Within HSE06 at r2SCAN's lattice, the Al-F pair (Al_Y–F_O) in cubic yttrium sesquioxide (space group Ia-3) (defect charge +1, C1 point symmetry) is found to have a mean separation of the defect's aluminum atom from 4 neighbouring oxygen atoms of 1.865 Å and a mean separation of the defect's fluorine atom from 3 neighbouring yttrium atoms of 2.286 Å.
Within r2SCAN ΔSCF, Al on Sc's site next to F on O's site in cubic Sc2O3 (space group Ia-3) (charge -1, on the Sc site with 6 O at 2.12 Å, atom: Sc with 5 O at 2.06 to 2.31 Å and 1 F at 2.19 Å, 2.2 Å from the defect) (remark: such values missed their lab check, which had only other elements) is found to have a Sc 2p XPS chemical shift vs. the equivalent site in the defect-free crystal of -1.98 eV, a Sc 2p core-level shift with respect to the site-averaged pristine bulk value of -2.01 eV, an initial-state component of the scandium 2p XPS chemical shift, referenced to the same crystallographic site in the defect-free host of -0.67 eV and a final-state relaxation contribution to the Sc 2p BE shift from the perfect-lattice value at the same site of -1.31 eV.
the gas-phase reaction AlH2(SiH3) → AlH + SiH4 was studied in transition-state theory on PBE0-D3(BJ) (remark: not checked against measurements), where its log10 of the high-pressure-limit rate constant in s⁻¹ at 400 °C equals -0.7.
Within r2SCAN+rVV10//rev-vdW-DF2, CH3CH2OH* → CH3CHOH* + H* on Ru(0001) precovered with 9.8 O/nm² (slab cell with a surface area of 1.02 nm²) (remark: not checked against measurements) is found to have an energy of reaction with all species adsorbed separately of 0.75 eV.
Cl_O in the TiN(001)/a-ZrO2/TiN(001) stack with 5.2 excess O per nm² (2.1 Å from the outermost atomic plane of the electrode at interface 1, coordinated by 1 Ti and 2 Zr, 8.6×10¹³ cm⁻²) was studied in HSE06 (remark: one site in one model), where its Bader electron transfer from the defect to the electrode equals 0.30 and its Bader charge on Cl equals -0.68 e.
A Hf atom (bonded to 7 O at 2.03 to 2.22 Å; 2.1 Å from the defect's centre; 6.1 Å into the amorphous HfO2 from the other interface) at an O vacancy (charge +2; 4.4 Å into the amorphous HfO2 from the interface) in a stack of a-HfO2 on a-In3GaZn2O8 was studied in r2SCAN ΔSCF on HSE06 geometries (remark: atoms' shifts narrowly missed their lab check; one small model of the interface; includes a wider rearrangement of the stack; atoms move off their sites; the defect has rebonded away from its first site; the frozen core made Hf's shifts 21% too large in test molecules), where its Hf 4f core-level shift relative to the same atom in the defect-free structure equals 0.38 eV.
the reaction SiCl(CH3)3* → SiCl(CH3)2* + CH3* on W(110) was studied in rev-vdW-DF2 (remark: this method missed its lab check; the path may rise further; a lower path, on which other bonds change too, may exist; only an estimate, as no saddle converged; further bonds break past the saddle), where its forward barrier E_a,fwd, referenced to the adsorbed reactant equals 0.72 eV and its transition-state energy referenced to the vapor-phase reactant equals 0.06 eV.
the surface reaction AlCl* + H* = Al* + HCl* on the Al/Ru-terminated (110) facet of RuAl was studied in r2SCAN+rVV10//rev-vdW-DF2 (remark: this method puts whole depositions too far uphill; the slab's lower magnetic state isn't used), where its energy of reaction with all species adsorbed separately equals 2.21 eV.